First-principles data

the reaction HCOOH* → CHOH* + O* on Ru(0001) precovered with 2.0 CH2CHCHCH2 per nm², 1.02 nm² cell by harmonic transition-state theory on r2SCAN+rVV10//rev-vdW-DF2 (remark: the same calculation in rev-vdW-DF2 missed its lab check on clean surfaces' barriers) -> log10 of the forward rate coefficient in s⁻¹ at 200 °C 4.1, log10 of the forward rate coefficient in s⁻¹ at 300 °C 5.6, log10 of the forward rate coefficient in s⁻¹ at 400 °C 6.6
Al(CH$_3$)* → Al* + CH$_3$* on Rh(100) by harmonic transition-state theory on optB88-vdW//rev-vdW-DF2 (remark: the same calculation in rev-vdW-DF2 missed its lab check on barriers) -> log10 of the forward rate coefficient in s⁻¹ at 200 °C 5.3, log10 of the forward rate coefficient in s⁻¹ at 300 °C 6.5, log10 of the forward rate coefficient in s⁻¹ at 400 °C 7.3, log10 of the reverse rate constant in s⁻¹ at 300 °C, per site at unit coverages 10.0
dissociation of Ir(CH$_2$CHCH$_2$)(CO)$_3$* into Ir(CH$_2$CHCH$_2$)(CO)$_2$* and CO* on the Ir(111) surface precovered with CO at 5.6 nm⁻², 1.61 nm² cell by harmonic transition-state theory on RPBE//rev-vdW-DF2 (remark: a bond is so stretched that an adsorbate may be little more than its pieces; a ligand is bound by another atom than usual; an adsorbed state may be short-lived; the barrier may be far too high, as the path may not begin at the reactant's lowest pose; may be too fast, as any rise to the separated fragments isn't counted) -> log10 of the forward rate coefficient in s⁻¹ at 200 °C 1.8, log10 of the forward rate coefficient in s⁻¹ at 300 °C 3.7, log10 of the forward rate coefficient in s⁻¹ at 400 °C 5.1